First-principles data

| Formula | Symmetry | Case | Theory | Electron affinity [eV] |
|---|---|---|---|---|
| C3H9F6N3O2V2(1 1 0) | P222_1 | outermost layer HF, subsurface HF and H2F, from the bulk band edges | HSE06 | 2.97 |